[TASK] missing In atom near the interface of an Al2O3 film on In0.5Ga0.5As(110), interface 2 (lower In0.5Ga0.5As (110) vs Al2O3), 2.6 Å into In0.5Ga0.5As, site with 4 As bonds (remark: one site in one model; includes a wider rearrangement of the stack; the defect moves or rebonds away from this site; not converged with the cell's size; a charge may be bound only by the small cell; an unsure charge correction; the same calculation in HSE06 missed its lab check): (-1/-3) charge transition level above the VBM of In0.5Ga0.5As = 0.82 eV
[r2SCAN ΔSCF on HSE06 geometries] Al2O3 film on the GaN(0001) substrate, Ga atom (bonded to 1 O at 1.89 Å and 3 N at 1.94 to 1.96 Å; 2.6 Å from the defect's centre; 0.9 Å into the GaN from the interface at the Ga face (0001) of GaN) at interstitial H (charge -1; 2.7 Å into the GaN from the interface at the Ga face (0001) of GaN) in a stack (remark: atoms' shifts narrowly missed their lab check; one small model of the interface; the glass has partly ordered): defect-induced shift in the Ga 2p binding energy of the same atom = -0.38 eV
[RPBE] N at the Σ5 (310)[001] symmetric tilt grain boundary in bcc W, one solute atom per 0.79 nm² (remark: only its sign in r2SCAN was checked against measurements): change in ideal work of separation per segregant atom, Rice-Wang thermodynamic model, segregant at its most favourable site on either fracture surface (negative if embrittling) = -1.60 eV
[LAK on r2SCAN geometries] glassy Ga2O3, Ga atom (bonded to 4 O; 3.16 Å from the defect) at an O vacancy holding one H (charge -1; as H on metal; the missing O was bonded to 3 Ga; nearest metals Ga at 1.5 Å, Ga at 1.8 Å, Ga at 2.2 Å, Ga at 3.3 Å and Ga at 3.4 Å) (remark: such values missed their lab check; a learned potential made the glass; metals trap two of the electrons): ⁷¹Ga NMR quadrupolar coupling parameter C_Q = -25.8 MHz